V12AlSn3 (Pmmm), +2.25% biaxial strain in the (100) plane by r2SCAN -> distance from aluminum to the furthest atom in its first coordination sphere 2.752 Å, out-of-plane strain normal to (100) -2.365 %